DFT (PBEsol) predicts that BiInMg (space group F-43m, No. 216) has a Hill shear modulus of 13.57 GPa, a VRH Young's modulus of 36.54 GPa, a C11 of 69.63 GPa, a C12 of 24.84 GPa, a C44 of 9.58 GPa and a Poisson's ratio (Hill) of 0.347.